| compound | symmetry | system | theory | remark | result |
|---|---|---|---|---|---|
| HfZrTi2S8 | C2/m | 2D slab, layer number N = 1 | rVV10 | doubtful | CBM effective mass 0.53 m0 |
| Mg5Pd4Sn(110) surface | P4/mmm | thickness t = 4.4 Å | r²SCAN+D3(BJ)-ATM | - | calculated VBM–CBM gap 0.00 eV |
| spinel GeCu2O4 | I41/amd | Se substituting for O, 1 in 16 | r2SCAN | - | substitution energy E_sub 3.53 eV |
| CaAlF6 | Fm-3m | neutral Va_F center, 32-atom supercell | LDA | - | density of states within about 0.4 eV of the Fermi energy 0.922 states/eV per atom |
| La3Ti2N6(101) surface | I4/mmm | thickness t = 11.6 Å | r2SCAN | - | electron work function 4.16 eV |
| PtNi2B | Cmcm | - | r2SCAN | - | mean atomic volume 10.4 Å3/atom |
| HfTeH2(11-20) surface | R3m | thickness t = 8.9 Å | LAK | - | IP 4.92 eV |
| Ga6Al2N5P3 | Cm | neutral Ga_i center, 32-atom supercell | r2SCAN | - | max. displacement of host atoms 0.277 Å |